Simulation summary

CePtZn in #62 was studied in PBEsol, where its volume per atom equals 19 Å^3/atom.